Computed values

formula; space group; system; theory; remark; result
VSi2; #180; F hopping between interstitial positions, parallel to [001] (fastest direction), F2 pressure of 1 bar, dilute-solution approximation, ignoring compound precipitation; RPBE + harmonic transition-state theory on rescaled r2SCAN geometries and vibrations; "not checked against measurements; reaching this path from the most stable site may cost more"; "log10 permeability in atoms/(m·s) at 100 °C -12.6; log10 permeability in atoms/(m·s) at 400 °C 1.1; log10 permeability in atoms/(m·s) at 800 °C 7.4"
protonolysis reaction Sc(CH3O)2Cl(g) + CH3OH(g) → Sc(CH3O)3(g) + HCl(g); -; -; CCSD(T)//ωB97X-D3(BJ); the same calculation in ωB97M-V missed its lab check on transition metals' reaction enthalpies; molar reaction enthalpy ΔrH at T = 298 K 41.5 kJ/mol
a-InGaZnO (In:Ga:Zn = 1:4:1); -; "O atom (bonded to 2 Ga and 1 Zn; 2.67 Å from the defect) at an O vacancy holding one H (charge -1; as H on metal; the missing O was bonded to 1 In, 1 Ga and 1 Zn; nearest metals Ga at 1.5 Å, In at 1.8 Å, Zn at 2.3 Å, In at 3.4 Å and Ga at 3.6 Å)"; LAK on r2SCAN geometries; "such values missed their lab check; a learned potential made the glass; metals trap two of the electrons, and in HSE06 such forms are almost never as stable as charge +1"; oxygen-17 quadrupolar coupling C_Q 4.87 MHz
N vacancy with added O near the Al2O3/Al0.25Ga0.75N(0001) interface; -; depth 1.5 Å in the Al0.25Ga0.75N, Ga-polar (0001) face against Al2O3, interface 1; TASK; "one site in one model; the same calculation in HSE06 missed its lab check"; E(+1/-1) − EV, with EV of Al0.25Ga0.75N 3.61 eV
IrF6* dissociation to IrF5* and F* on the Al/Ir-terminated IrAl(110) surface at a preadsorbed C2H5 coverage of 3.9 nm⁻²; -; periodic surface cell of 1.02 square nanometres; RPBE//rev-vdW-DF2; -; "transition-state energy relative to the adsorbed reactant 0.03 eV; TS energy vs. gas-phase reactant -2.49 eV"
hydroxylated MgO(111), with 13.1 bridging OH per nm²; -; reaction O-H* + SiH3(NiPr2) → O-SiH3* + HNiPr2 (first ligand exchange), 0.91 nm² cell; r2SCAN+rVV10; -; change in outward dipole moment per cell from the pre-reaction to the post-reaction surface (any gaseous product removed) -0.39 e Å
argutite (GeO2); -; Si–As defect pair (SiGe–AsGe), charge 0, spin 1/2, about C2v symmetry, nucleus: Ge with 6 O at 1.87 to 1.92 Å, 2.93 Å from the atom with the most spin; DD-PBE0 on HSE06 geometries; "this charge is never the stable one; the isotropic part lacks core polarization"; "isotropic component of the germanium-73 hyperfine tensor -21.5 MHz; anisotropic ⁷³Ge hyperfine coupling constant b (A∥ = a + 2b) 0.04 MHz"
α-Al2O3; #167; Ca–C defect pair (CaAl–CAl), charge +1, spin 1/2, about C1 symmetry, nucleus: Al with 6 O at 1.80 to 2.00 Å, 1.8 Å from the atom with the most spin; PBEsol on HSE06 geometries; a lower, rearranged state exists; "²⁷Al quadrupolar coupling constant -6.61 MHz; net spin within the atom's Voronoi cell -0.002 electrons"
Si2Cl6 on clean Al(111); -; molecularly adsorbed at 0.91 per nm²; r2SCAN+rVV10; "this method missed its lab check; partly dissociated, with a bond stretched by over 18%; at best metastable, as a reacted form is lower in r2SCAN+rVV10"; adsorption energy, defined as E(adsorbate/surface) − E(surface) − E(free adsorbate) -1.10 eV
GaSb; #216; uniaxial strain εzz, z ⊥ (100), εxx = εyy = εxy = 0; r²SCAN; -; small-strain longitudinal modulus 85 GPa
hexagonal La2O3; P-3m1; Ti on La's site, charge +2, spin 1/2, about Cs symmetry, nucleus: Ti with 4 O at 1.82 to 1.84 Å, part of the defect, 3.32 Å from the atom with the most spin; r2SCAN on HSE06 geometries; "transition-metal guests' couplings missed their lab check; in a test radical the isotropic part was over 25% off the all-electron value"; "⁴⁷Ti Fermi contact term a_iso 0.66 MHz; axial component of the ⁴⁷Ti hyperfine tensor, (A∥ − a_iso)/2 -0.14 MHz"
reaction Rh(acac)(CO)2(g) + 2 O3(g) → Rh(s) + 3 CO2(g) + 4 CO(g) + 7/2 H2(g); -; acac: acetylacetonate; r2SCAN+rVV10//rev-vdW-DF2; this method missed its lab check, putting depositions too far uphill; "reaction energy (electronic) -10.23 eV; free energy change of the reaction at 200 °C, 1 bar of each gas -15.88 eV; free energy change of the reaction at 300 °C, 1 bar of each gas -16.88 eV; free energy change of the reaction at 400 °C, 1 bar of each gas -17.88 eV"
H-terminated 4H-SiC(0001) (one H per top Si) with 12.2 H per nm² replaced by Cl; -; reaction H(surface) + 1/2 Cl2(g) → Cl(surface) + 1/2 H2(g), in-plane supercell area: 0.98 nm2; rev-vdW-DF2//r2SCAN+rVV10; "r2SCAN+rVV10 missed its lab check on metals; a rebuilt layer, which a real surface needn't reach; on the hexagonally stacked one of this polytype's two terraces"; cumulative average reaction energy up to this coverage, starting from zero -1.33 eV
V_O at the 180° (100) domain wall in orthorhombic Pca2_1 ZrO2; -; reversed tetragonal distortion with in-register polar layers, q = 0, site (0.25, 0.25, 0.25) of the nonpolar parent cell, 4-coordinated O site, 51 Å² of wall per defect; PBEsol on r2SCAN+rVV10 geometries; not checked against measurements; "defect binding energy at the domain wall, where positive values favour binding 0.119 eV; absolute energy difference between the two domains 0.004 eV"
OH-terminated Si(111) (one OH per surface Si atom); -; band of the antisymmetric Si-O stretch of O bonded to two Si (one mode per cell) at the reacting site after the step O-H* + SiMe3(NMe2) → O-SiMe3* + HNMe2, slab model with a cell area of 1.2 nm²; rev-vdW-DF2; "an idealized termination; the product may have lower forms"; bond length averaged over the stretching bonds 1.654 Å
a-InGaZnO (In:Ga:Zn = 1:1:2); -; "Zn atom (bonded to 4 O; 3.89 Å from the defect) at interstitial H (charge -1; as a hydroxyl; nearest metals Zn at 2.4 Å, In at 2.6 Å, In at 2.7 Å, Ga at 2.9 Å and Zn at 2.9 Å)"; r²SCAN; "such values missed their lab check; a learned potential made the glass; it may ionize in a larger cell; metals trap two of the electrons, and in HSE06 such forms are almost never as stable as charge +1; includes a lasting rearrangement of the glass"; "⁶⁷Zn NQCC (C_Q) -28.4 MHz; η (EFG) 0.58"